Computed values

| crystal | system | functional | remark | result |
|---|---|---|---|---|
| solid Al(C2H6Se)Cl3 (C2H6Se has SMILES C[Se]C) | molecular crystal, space group Pbcm, 4 formula units per primitive cell | rev-vdW-DF2 | this method missed its lab check on differences between like compounds; this functional's sublimation energies depend on the pseudopotentials | static sublimation energy (no vibrations) 96.5 kJ/mol; sublimation enthalpy at 298 K 91.0 kJ/mol; energy to separate the crystal into unrelaxed molecules 113.6 kJ/mol; energy change of a free molecule on relaxing from its shape in the crystal -17.1 kJ/mol |
| solid Si2H6S (SMILES [SiH3]S[SiH3]) | molecular crystal, space group Pbcn, 8 formula units per primitive cell | r2SCAN-D4//rev-vdW-DF2 | the same calculation in rev-vdW-DF2 missed its lab check on differences between like compounds | static sublimation energy (no vibrations) 48.4 kJ/mol; sublimation enthalpy at 298 K 42.8 kJ/mol; D4 dispersion part of the static sublimation energy 27.6 kJ/mol |
| solid Nb(C5H4tBu)2Cl2 | molecular lattice, space group P212121, primitive-cell Z = 4 | r2SCAN+rVV10//rev-vdW-DF2 | the same calculation in rev-vdW-DF2 missed its lab check on differences between like compounds | static sublimation energy (no vibrations) 162.0 kJ/mol; sublimation enthalpy at 298 K (estimated as the static energy minus 2RT) 157.0 kJ/mol |
| solid Ca(C9H10BN6)2 (C9H10BN6 has SMILES c1cnn([BH-](n2cccn2)n2cccn2)c1) | molecular solid, space group: P21/c, formula units per primitive cell: 4, packing: hypothetical, from the Sr analog | r2SCAN-D4//rev-vdW-DF2 | the same calculation in rev-vdW-DF2 missed its lab check on differences between like compounds | static sublimation energy (no vibrations) 152.8 kJ/mol; sublimation enthalpy at 298 K (estimated as the static energy minus 2RT) 147.9 kJ/mol; D4 dispersion part of the static sublimation energy 102.9 kJ/mol |
| solid Fe(C5H4SiMe3)2 (C5H4SiMe3 has SMILES C[Si](C)(C)c1cc[cH-]c1) | molecular crystal in the P21/c structure, primitive cell of 2 formula units | PBE0-D4//rev-vdW-DF2 | the same calculation in rev-vdW-DF2 missed its lab check on differences between like compounds | static sublimation energy (no vibrations) 101.2 kJ/mol; sublimation enthalpy at 298 K (estimated as the static energy minus 2RT) 96.3 kJ/mol; D4 dispersion part of the static sublimation energy 126.0 kJ/mol |
| solid Mg(thd)2(tmeda) | molecular solid with P21/c symmetry, 4-formula-unit primitive cell, idealized ordered version of a disordered crystal | r2SCAN-D4//rev-vdW-DF2 | the same calculation in rev-vdW-DF2 missed its lab check on differences between like compounds | static sublimation energy (no vibrations) 119.6 kJ/mol; sublimation enthalpy at 298 K (estimated as the static energy minus 2RT) 114.7 kJ/mol; D4 dispersion part of the static sublimation energy 91.3 kJ/mol |
| solid Mo(C11H19N2)2(NtBu)O (C11H19N2 has SMILES CC(C)(C)c1cc(C(C)(C)C)[n-]n1) | molecular crystal, space group P-1, 2 formula units per primitive cell | PBE0-D4//rev-vdW-DF2 | the same calculation in rev-vdW-DF2 missed its lab check on differences between like compounds | static sublimation energy (no vibrations) 132.8 kJ/mol; sublimation enthalpy at 298 K (estimated as the static energy minus 2RT) 127.9 kJ/mol; D4 dispersion part of the static sublimation energy 163.2 kJ/mol |
| sublimation 1/2 In2(C7H10F6NO2)2(Me)4(s) → InC9F6H16NO2(g) (C7H10F6NO2 has SMILES COCCNCC([O-])(C(F)(F)F)C(F)(F)F) | molecular crystal in the P21/c structure, primitive cell of 2 formula units | r2SCAN+rVV10//rev-vdW-DF2 | the same calculation in rev-vdW-DF2 missed its lab check on differences between like compounds | static sublimation energy (no vibrations) 151.1 kJ/mol; sublimation enthalpy at 298 K 143.9 kJ/mol |
| solid Ti(C16H34N2O2)(OiPr)2 (C16H34N2O2 has SMILES CN(CCN(C)CC([O-])C(C)(C)C)CC([O-])C(C)(C)C) | molecular crystal in the P$\bar{1}$ structure, primitive cell of 2 formula units | r2SCAN-D4//rev-vdW-DF2 | the same calculation in rev-vdW-DF2 missed its lab check on differences between like compounds | static sublimation energy (no vibrations) 119.8 kJ/mol; sublimation enthalpy at 298 K (estimated as the static energy minus 2RT) 114.8 kJ/mol; D4 dispersion part of the static sublimation energy 86.2 kJ/mol |
| solid Mo(C11H19N2)3(NMe2) (C11H19N2 has SMILES CC(C)(C)c1cc(C(C)(C)C)[n-]n1) | molecular crystal, space group P-1, 2 formula units per primitive cell, an ordered model of a disordered crystal | PBE0-D4//rev-vdW-DF2 | the same calculation in rev-vdW-DF2 missed its lab check on differences between like compounds | static sublimation energy (no vibrations) 134.3 kJ/mol; sublimation enthalpy at 298 K (estimated as the static energy minus 2RT) 129.3 kJ/mol; D4 dispersion part of the static sublimation energy 173.5 kJ/mol |
| solid Hf(C11H19O4)2(NEt2)2 (C11H19O4 has SMILES CC(C)(C)OC(=O)C=C([O-])OC(C)(C)C) | molecular crystal, space group P-1, 4 formula units per primitive cell, an ordered model of a disordered crystal | r2SCAN+rVV10//rev-vdW-DF2 | the same calculation in rev-vdW-DF2 missed its lab check on differences between like compounds | static sublimation energy (no vibrations) 177.7 kJ/mol; sublimation enthalpy at 298 K (estimated as the static energy minus 2RT) 172.7 kJ/mol |
| the sublimation In(C4H7)3(s) → In(C4H7)3(g) (C4H7 has SMILES C=C([CH2-])C) | chain structure, space group P21/c, 4 formula units per primitive cell | r2SCAN-D4//rev-vdW-DF2 | the same calculation in rev-vdW-DF2 missed its lab check on differences between like compounds | static sublimation energy (no vibrations) 146.6 kJ/mol; sublimation enthalpy at 298 K (estimated as the static energy minus 2RT) 141.6 kJ/mol; D4 dispersion part of the static sublimation energy 56.7 kJ/mol |
| the sublimation Ta2(OiPr)8(OMe)2(s) → Ta2(OiPr)8(OMe)2(g) | molecular crystal, space group P-1, 1 formula unit per primitive cell | r2SCAN+rVV10//rev-vdW-DF2 | the same calculation in rev-vdW-DF2 missed its lab check on differences between like compounds | static sublimation energy (no vibrations) 151.8 kJ/mol; sublimation enthalpy at 298 K 149.4 kJ/mol |
| the sublimation 1/3 Ga3(NMe2)3H6(s) → GaC2H8N(g) | molecular crystal, space group P21/c, 4 formula units per primitive cell | PBE0-D4//rev-vdW-DF2 | the same calculation in rev-vdW-DF2 missed its lab check on differences between like compounds | static sublimation energy (no vibrations) 136.9 kJ/mol; sublimation enthalpy at 298 K 130.4 kJ/mol |
| solid Ti(C7H7)(C5H4Me) (C7H7 has SMILES C1=CC=C[CH-]C=C1) | molecular solid, space group: P21/c, formula units per primitive cell: 4, packing: hypothetical, from the Zr analog | PBE0-D4//rev-vdW-DF2 | the same calculation in rev-vdW-DF2 missed its lab check on differences between like compounds | static sublimation energy (no vibrations) 89.0 kJ/mol; sublimation enthalpy at 298 K 83.3 kJ/mol; D4 dispersion part of the static sublimation energy 90.4 kJ/mol |
| solid Hf(C5H5)2(CH3Se)2 (CH3Se has SMILES C[Se-]) | molecular crystal, space group P41212, 4 formula units per primitive cell | rev-vdW-DF2 | this method missed its lab check on differences between like compounds; this functional's sublimation energies depend on the pseudopotentials | static sublimation energy (no vibrations) 127.5 kJ/mol; sublimation enthalpy at 298 K 123.1 kJ/mol; energy to separate the crystal into unrelaxed molecules 130.7 kJ/mol; energy change of a free molecule on relaxing from its shape in the crystal -3.2 kJ/mol |